Calculated properties

We ran CCSD(T)//ωB97X-D3(BJ) on the gas-phase dissociative ionization e⁻ + ZnMe(iBu) → ZnMe⁺ + iBu + 2 e⁻ (remark: not checked against measurements) and found that its thermochemical threshold Eth(0 K) is 10.39 eV.
When the gas-phase dissociative ionization e⁻ + Si(OMe)3(dmae) → Si(OMe)2(dmae) + OCH3⁺ (rearranged) + 2 e⁻ (dmae: 2-dimethylaminoethoxo) is calculated with PBE0-D3(BJ)//ωB97X-D3(BJ) (remark: not checked against measurements), the thermochemical threshold Eth(0 K) is 12.18 eV.
When the gas-phase dissociative electron attachment e⁻ + WCl4(NH2) → WCl3(NH2) + Cl⁻ is calculated with CCSD(T)//ωB97X-D3(BJ) (remark: not checked against measurements), the thermochemical threshold Eth(0 K) is -0.18 eV.
We ran ωB97M-V//ωB97X-D3(BJ) on the gas-phase dissociative ionization e⁻ + Si(OMe)3(dmae) → Si(OMe)3⁺ + dmae + 2 e⁻ (dmae: 2-dimethylaminoethoxo) (remark: not checked against measurements) and found that its thermochemical threshold Eth(0 K) is 11.36 eV.
When the gas-phase ion-pair formation e⁻ + LaCl3(CO) → LaCl3⁻ + CO⁺ + e⁻ is calculated with PBE0-D3(BJ)//ωB97X-D3(BJ) (remark: not checked against measurements), the thermochemical threshold Eth(0 K) is 13.00 eV.
We ran B2GP-PLYP-D3(BJ)//ωB97X-D3(BJ) on the gas-phase dissociative electron attachment e⁻ + ScCp2Br → ScCpBr⁻ + Cp (remark: not checked against measurements; a ground state's spin is unsure) and found that its thermochemical threshold Eth(0 K) is 3.88 eV.
We ran r2SCAN-D4//ωB97X-D3(BJ) on the gas-phase DI process e⁻ + Fe(C6H6)(C4H6) → 2e⁻ + Fe(C4H6)⁺ + C6H6 (ligand: butadiene) (remark: not checked against measurements; the double hybrid and the other functionals disagree) and found that its thermochemical threshold Eth(0 K) is 8.96 eV.
When the gas-phase dissociative ionization e⁻ + MoO2(NH2)(iPr-amd) → MoO(NH2)(iPr-amd) + O⁺ + 2 e⁻ (iPr-amd: N,N'-diisopropylacetamidinato) is calculated with PBE0-D3(BJ)//ωB97X-D3(BJ) (remark: not checked against measurements), the thermochemical threshold Eth(0 K) is 19.49 eV.
We ran ωB97M-V//ωB97X-D3(BJ) on the gas-phase dissociative electron attachment e⁻ + BMe3(PMe3) → BMe2(PMe3)⁻ + CH3 (remark: not checked against measurements) and found that its thermochemical threshold Eth(0 K) is 4.00 eV.
When the gas-phase dissociative electron attachment e⁻ + BCl3(NMe3) → BCl2(NMe3) + Cl⁻ is calculated with CCSD(T)//ωB97X-D3(BJ) (remark: not checked against measurements), the thermochemical threshold Eth(0 K) is 1.43 eV.
When the gas-phase dissociative ionization e⁻ + MoCl5(NH2) → MoCl5⁺ + NH2 + 2 e⁻ is calculated with CCSD(T)//ωB97X-D3(BJ) (remark: not checked against measurements; some of this molecule's thresholds have a large triples correction), the thermochemical threshold Eth(0 K) is 10.78 eV.
When the gas-phase dissociative electron attachment e⁻ + CoCp(thf) → Co(thf)⁻ (as loosely held pieces) + Cp (thf: tetrahydrofuran) is calculated with PBE0-D3(BJ)//ωB97X-D3(BJ) (remark: not checked against measurements), the thermochemical threshold Eth(0 K) is 2.70 eV.